Q: What does CAM-B3LYP give for AgGa3As2Se2 in P-4m2 (+2.4% biaxial strain in the (110) plane)?
A: The volume is 24.7 Å3/atom.